Simulation summary

hexagonal Ba5AgV3O12 (barium silver vanadium oxide) in P6_3/m
functional: r²SCAN+U
density: 4.93 g/cm³
ΔE vs. competing phases: 46 meV/atom